Calculated properties

* ZrN (P63/mmc), neutral N vacancy, 36-atom cell: GGA-PBEsol DOS within ~0.4 eV of EF 0.290 states/eV per atom
* InGaAsSb (R3m), (11-20) surface, 4.3 Å film: GGA-PBE electron affinity 3.6 eV
* palladium diselenide (PdSe2) (Pa-3, No. 205), (010) surface, 6.3 Å film: GGA-PBE mean distance to the closest neighbouring atom 2.488 Å, distance between the top and bottom atomic planes of the slab 4.828 Å, closest atom–atom distance 2.457 Å
* Ge3Si3N8 (R3, No. 146), C substitutional on N (next to 2 Ge and 1 Si), 1 in 16: GGA-PBE ΔE_sub 2.4 eV